compound & space group & functional & remark & result & lab value \\
\hline
ScCd2 & P6/mmm & RPA@r2SCAN & doubtful: it includes the strain energy of another functional's geometry & E_f -0.25 eV atom⁻¹ & - \\
Ta2Ge & I4/mcm, no. 140 & r²SCAN & - & phonon-induced electrical resistivity parallel to the basal plane at 300 K 70.12 micro-ohm cm; 300 K lattice-scattering resistivity along c 40.55 micro-ohm cm; electron-phonon interaction constant lambda 0.671; mean free path of electrons at 300 K 3.066 nm & Ta2Ge (phase not stated): resistivity = 330 μΩ cm (298 K) \\